DFT results

HSE06 gives triclinic Ti2ON2 (space group P1, no. 1) a theoretical minimum vertical gap between the valence and conduction bands of 2.01 eV and a theoretical band-gap energy (incl. SOC) of 2.01 eV.
HSE06 predicts that monoclinic Zn3In2F8 (zinc indium fluoride) (space group C2/m, no. 12) has a theoretical minimum vertical gap between the valence and conduction bands of 3.74 eV and a theoretical band-gap energy (incl. SOC) of 3.44 eV.
r2SCAN+rVV10 predicts that orthorhombic TlGa3I4 (thallium gallium iodide) (space group Cmmm, no. 65) has an average volume of thallium atoms by Bader partitioning of 32.0 Å³, an average volume of gallium atoms by Bader partitioning of 24.9 Å³ and an average volume of iodine atoms by Bader partitioning of 45.9 Å³.
r2SCAN+rVV10 predicts that tetragonal La4PSe3 (space group I4/mmm, no. 139) has a phosphorus electric field gradient (Vzz) of -1.35 ×10²¹ V/m² and a P quadrupolar asymmetry parameter ηQ of 0.00.
r²SCAN gives La4Ni2InB6 (space group R-3m) an absorption cross section per particle volume (C_abs/V) for a small sphere immersed in water, 400 to 700 nm of 12 μm²/μm³ and an absorption cross section per particle volume (C_abs/V) for a small sphere immersed in water, 700 to 1350 nm of 4.7 μm²/μm³.
r²SCAN predicts that monoclinic intermetallic Ti6TaIn3 (space group P21/m, no. 11) has an electron occupation of the 5p subshell per indium atom of 2.6 and an occupied In 5p band center relative to the Fermi level of -2.62 eV.
r²SCAN gives orthorhombic Tl3Fe2S4 (thallium iron sulfide) (space group Pnma, no. 62) a mean Bader charge on thallium atoms of 0.62 e, a mean Bader charge on iron atoms of 1.07 e and a mean Bader charge on sulfur atoms of -1.00 e.
HSE06 gives rhombohedral Mg2FeSbO6 (space group R3, no. 146) a magnitude of the largest Fe magnetic moment within atomic spheres of 4.03 Bohr magnetons and a magnitude of the largest O magnetic moment within atomic spheres of 0.12 Bohr magnetons.